Calculated properties

Task: estimate the OFR2 result for ScCoC2 [Amm2, no. 38].
Answer: density of states within about 0.2 eV of the Fermi level 0.395 states/eV per atom and mean Fermi velocity 2.697 10⁵ m/s

Task: estimate the r2SCAN result for ordered PbS0.4Se0.6 [I4/mmm, no. 139].
Answer: lattice constant a 4.315 Å, lattice constant c 30.47 Å, density 7.826 g/cm³ and mean distance to the nearest neighbour 3.002 Å

Q: What does r2SCAN+rVV10 give for TaPt2S3Se3 [P3m1] (-1.6% uniaxial strain along [1-100])?
A: The computed band gap is 0.00 eV.

Q: What does r2SCAN give for Ca2Ni3 [P-3m1, no. 164]?
A: The density is 3.833 g/cm³, the mean distance to the nearest neighbour is 2.460 Å, the lattice constant a is 3.992 Å, the lattice constant c is 8.045 Å and the mean distance from the Ca site to its first shell of neighbours is 2.646 Å.

Q: What does PBEsol give for SrZn2GaGe [Imm2, no. 44]?
A: The bulk modulus is 60 GPa.

Task: estimate the MEAM (force field) result for Pd3Cu5 [Cmmm, no. 65] (+2.4% [001] uniaxial strain, lateral dimensions fixed).
Answer: lowest optical phonon at the zone centre (negative if imaginary) 80.41 cm⁻¹

Q: What does HSE06+D3(BJ) give for AgGaP2Se5S [P1, no. 1]?
A: The bulk modulus is 36 GPa.

Task: estimate the WC result for CrRh3 [Pm-3m, no. 221] (remark: doubtful: it includes the strain energy of another functional's geometry).
Answer: formation energy -0.12 eV/atom

Q: What does r2SCAN give for Sr2MnCdO2Se2 [Cm, no. 8]?
A: The mean distance from the Cd site to its first shell of neighbours is 2.119 Å.

Q: What does PBEsol give for Y2Cu2Sn [Cmmm, no. 65]?
A: The formation energy is -0.51 eV/atom.

Q: What does GW (G0W0 from r2SCAN) give for rubidium hexafluorotantalate (RbTaF6) [Fm-3m, no. 225] (+3% [111] uniaxial strain, lateral dimensions fixed)?
A: The computed band gap is 11.38 eV.

Q: What does PET-OMAD-S (machine-learned potential) give for AlB3N4 [P-43m, no. 215] (+3% [111] uniaxial strain, lateral dimensions fixed)?
A: The energy relative to the unstrained cell is 12.21 meV/atom and the uniaxial stress, positive in tension is 18.22 GPa.

Task: estimate the HSE06 result for Zr2Pd [C2/m, no. 12].
Answer: density of states within about 0.4 eV of the Fermi level 0.557 states/eV per atom

Experiment gives unstrained CdAs2 (I4122) a density of 5.8 g/cm³ (directly measured). Experiment gives unstrained CdAs2 (tetragonal, I4122) a = 7.95, c = 4.68 Å.
Task: estimate the HSE06 result for cadmium diarsenide (CdAs2) [I4122, no. 98] (uniaxial strain ε = -1.6% along [001]).
Answer: lattice constant a 8.109 Å, lattice constant c 4.632 Å, density 5.718 g/cm³, mean distance to the nearest neighbour 2.528 Å, shortest distance from Cd to its first shell of neighbours 2.719 Å and longest distance from Cd to its first shell of neighbours 2.719 Å

Task: estimate the PBEsol result for YPdZnGe2 [I-4m2, no. 119] (constrained to the YPdZnSi2 lattice).
Answer: density of states within about 0.2 eV of the Fermi level 0.191 states/eV per atom, Drude plasma energy (mean over directions) 4.415 eV, Drude plasma energy (in the basal plane) 4.647 eV, Drude plasma energy (along c) 3.908 eV, resistivity times mean free path, ρλ (mean over directions) 20.73 10⁻¹⁶ Ω m² and resistivity times mean free path, ρλ (in the basal plane) 19.76 10⁻¹⁶ Ω m²

Q: What does r2SCAN+rVV10 give for ScTiCo4 [F-43m]?
A: The density of states within about 0.2 eV of the Fermi level is 1.038 states/eV per atom.

Q: What does r2SCAN give for TaSiGe [P3212, no. 153]?
A: The density of states within about 0.2 eV of the Fermi level is 0.326 states/eV per atom.

Q: What does HSE06 give for Ga2Al4PNAs4 [Cm, no. 8] ([001]–[010] shear strain: +4.5%)?
A: The computed smallest direct gap is 1.060 eV, the energy relative to the unstrained cell is 7.107 meV/atom and the shear stress is 2.532 GPa.

Q: What does HSE06 give for Mn2FeSi [F-43m, no. 216] (remark: not the ground state; doubtful)?
A: The elastic constant C11 is 2.46 GPa, the elastic constant C12 is 114.1 GPa and the elastic constant C44 is -81.05 GPa.

Task: estimate the HSE06 result for Ca2Mn2Ge2C [C2/m, no. 12].
Answer: density of states within about 0.2 eV of the Fermi level 0.325 states/eV per atom, spin polarisation near the Fermi level 23.28 % and largest spin moment on one atom 3.598 μB

Q: What does SCAN+rVV10 give for Ga7P2As2Sb3 [I-4m2]?
A: The formation energy is -0.23 eV/atom.

Q: What does r2SCAN give for LaPdMnGe2 [I-4m2, no. 119] (biaxial ε_∥ = +2%, (110) plane)?
A: The net magnetic moment is 0.84 μB/atom.

Q: What does CHGNet 0.3.0 (machine-learned potential) give for Na2GeN2 [I4/mmm, no. 139] (+1.5% biaxial strain in (100), no Poisson relaxation)?
A: The energy relative to the unstrained cell is 2.225 meV/atom and the mean in-plane stress, positive in tension is 1.557 GPa.

Task: estimate the HSE06 result for RuPd5 [P-62m, no. 189].
Answer: formation energy 0.19 eV/atom

Q: What does r2SCAN give for Fe3AlNi2 [P3m1, no. 156]?
A: The net magnetic moment is 1.57 μB/atom.

Q: What does PBEsol give for CaPt2GaSi [I4mm, no. 107]?
A: The resistivity times mean free path, ρλ (along c) is 15.79 10⁻¹⁶ Ω m².

Task: estimate the SevenNet-0 (machine-learned potential) result for Co5Ni [P4/mmm, no. 123].
Answer: shear modulus (Hill average) 63.56 GPa, Young's modulus (Hill average) 166.8 GPa, elastic constant C11 268.6 GPa, elastic constant C12 69.38 GPa, elastic constant C13 116.3 GPa and elastic constant C33 194.3 GPa

Q: What does PBEsol give for Rb2LiYF6 [Fm-3m, no. 225] (remark: without LO-TO splitting)?
A: The highest zone-center phonon frequency is 482 cm-1.

Task: estimate the r2SCAN result for ordered In0.5Al0.5P0.5As0.5 [Pmm2, no. 25].
Answer: volume 24.2 Å³/atom

Task: estimate the HSE06 result for NaCeSe2 [R-3m].
Answer: net magnetic moment 0.25 μB/atom

Task: estimate the r2SCAN result for BeHg2S3 [Imm2, no. 44] (remark: without LO-TO splitting).
Answer: highest zone-center phonon frequency 535 cm-1

Q: What does PET-OMAD-S (machine-learned potential) give for PdCuMg2 [P4/mmm, no. 123]?
A: The bulk modulus is 84 GPa.